DFT results

When ZrO2:Tm (Pca2₁, 6.25% cation-site substitution, 1.56% of O sites vacant for charge balance) (stress-free, one quasi-random Zr30Tm2O63 cell, uniform polarization reversal with oxygen crossing the cation planes, through Pbcm) is calculated with r²SCAN+rVV10 (remark: not checked against measurements), the energy barrier for polarization reversal is 134.1 meV per formula unit, the E_reversed − E_initial (dopants fixed in place) is 2.1 meV per formula unit and the c-axis spontaneous polarization, half the polarization change on switching is 66.5 μC/cm².
When wurtzite ZnS with Cd on 33.3% of the cation sites (stress-free, one quasi-random Zn32Cd16S48 cell, uniform polarization reversal through the layered hexagonal structure) is calculated with HSE06 on r²SCAN+rVV10 geometries (remark: not checked against measurements), the energy barrier for polarization reversal is 290.4 meV per formula unit.
We ran r2SCAN meta-GGA on Ce-substituted Pca2₁ ZrO2, 12.5% of cation sites ((001) film at -2% biaxial strain, one quasi-random Zr28Ce4O64 cell, uniform polarization reversal with oxygen crossing the cation planes, through Pbcm) (remark: not checked against measurements) and found that its energy barrier for polarization reversal is 129.3 meV per formula unit, its E_reversed − E_initial (dopants fixed in place) is -0.1 meV per formula unit and its c-axis spontaneous polarization, half the polarization change on switching is 70.8 μC/cm².
When wurtzite Al0.75Sc0.25N with O on 6.25% of the anion sites and compensating vacancies on 2.08% of the cation sites ((0001) film at -3% biaxial strain, one quasi-random Al35Sc12N45O3 cell, uniform polarization reversal through the layered hexagonal structure) is calculated with DFT-LDA (remark: not checked against measurements), the energy barrier for polarization reversal is 469.8 meV per formula unit and the E_reversed − E_initial (dopants fixed in place) is 9.4 meV per formula unit.
We ran DFT-LDA on Hf0.5Zr0.5O2:Ba (Pca2₁, 3.12% cation-site substitution, 1.56% of O sites vacant for charge balance) ((111) film at 0% biaxial strain, one quasi-random Zr16Hf15BaO63 cell, uniform polarization reversal with oxygen crossing the cation planes, through Pbcm) (remark: not checked against measurements) and found that its energy barrier for polarization reversal is 143.4 meV per formula unit, its E_reversed − E_initial (dopants fixed in place) is 0.5 meV per formula unit and its c-axis spontaneous polarization, half the polarization change on switching is 63.8 μC/cm².
When nitrogen-doped polar orthorhombic ZrO2 (space group Pca2_1), N on 3.12% of anion sites, compensating V_O on 1.56% of O sites ((001) film at -2% biaxial strain, Zr32O61N2 cell, uniform polarization reversal with oxygen crossing the cation planes, through Pbcm) is calculated with HSE06 on r²SCAN+rVV10 geometries (remark: not checked against measurements), the energy barrier for polarization reversal is 153.9 meV per formula unit.
We ran r²SCAN+rVV10 on wurtzite ZnO with Co on 8.33% of the cation sites (stress-free, one quasi-random Zn44Co4O48 cell, uniform polarization reversal through the layered hexagonal structure) (remark: not checked against measurements; a structure has almost no gap, so the k-mesh may be too coarse) and found that its energy barrier for polarization reversal is 108.8 meV per formula unit and its E_reversed − E_initial (dopants fixed in place) is 0.0 meV per formula unit.
We ran r2SCAN meta-GGA on Ge,Ti-codoped polar orthorhombic Hf0.5Zr0.5O2 (Pca2₁) with 6.25% Ge and 6.25% Ti on the cation sites (stress-free, one quasi-random Hf14Zr14Ge2Ti2O64 cell, lowest unconstrained path found for polarization reversal in 32 formula units) (remark: not checked against measurements; may be too low; the saddle is unconfirmed) and found that its energy barrier for polarization reversal is 4.4 meV per formula unit.